Computed values

## alpha-germanium selenide, Sb_Se defect
r2SCAN+rVV10 results
distance from the Sb atom to its nearest neighbour, Ge (charge +1): 2.69 Å
displacement of the Sb atom from the lattice site (charge +1): 0.42 Å
distance from the Sb atom to its nearest neighbour, Ge (charge 0): 2.69 Å
displacement of the Sb atom from the lattice site (charge 0): 0.13 Å
distance from the Sb atom to its nearest neighbour, Ge (charge -1): 2.68 Å
displacement of the Sb atom from the lattice site (charge -1): 0.18 Å